{"compound": "hexagonal Hf (hafnium)", "space_group": "P63/mmc", "system": "substitutional Re dopant (Re_Hf)", "method": "r2SCAN meta-GGA", "μ(Re) [Bohr magnetons]": 0, "relaxation volume ΔV_rel [Å^3]": -8.0, "closest Re-Hf contact [Å]": 2.74}